Computed values

C12H9NOS2 (space group P21/c) (at 1 GPa) was studied in HISS, where its calculated band gap E_g equals 3.78 eV.

Sr₂CoCuP₂ (space group No. 187) was studied in MS0, where its average DOS within approximately ±0.2 eV of the Fermi level equals 0.655 states/eV per atom.

Within HSE06, Ni₃AuSn₃ (space group No. 8) is found to have an average DOS within approximately ±0.2 eV of the Fermi level of 0.347 states/eV per atom.

orthorhombic URe₂ was studied in r2SCAN, where its enthalpy of formation equals 0.00 eV/atom.

CsNa2AsSe4 (space group I-42m) was studied in LDA, where its electron effective mass m* equals 0.62 mₑ.

Zn2CuGaSe4 (space group Amm2) was studied in MACE-MPA-0 (machine-learned potential) (remark: without LO-TO splitting), where its highest-frequency Γ mode without LO–TO splitting equals 239 cm⁻¹.

Mg₂ZrPbO₆ (space group No. 146) (+1% equibiaxial strain in (0001)) was studied in r2SCAN, where its average volume per atom equals 11.9 A^3/atom.

Within revTPSS, an atomically thin sheet of SnInBiTe₄ (remark: doubtful) is found to have an electron affinity of 4.84 eV.

CdIn₈ (space group No. 139) was studied in AM05 (remark: doubtful: it includes the strain energy of another functional's geometry), where its enthalpy of formation equals 0.01 eV/atom.

Ca₃GeO₅ (space group No. 215) (ε_biax = -1.5% in the (001) plane, all other strains zero) was studied in SevenNet-l3i5+D3(BJ) (machine-learned potential), where its strain-induced change in total energy equals 4.336 meV per atom and its mean in-plane stress σ_∥ (positive = tensile) equals -3.352 GPa.

H3CdSI3 (space group P1) was studied in LDA, where its electron effective mass m* equals 0.25 mₑ.

Within HSE06, Mn₂Al₃Ga₃ (space group No. 21) is found to have an average DOS within approximately ±0.2 eV of the Fermi level of 0.330 states/eV per atom, a degree of spin polarisation around E_F of -8.52 % and a largest on-site spin moment of 3.576 μ_B.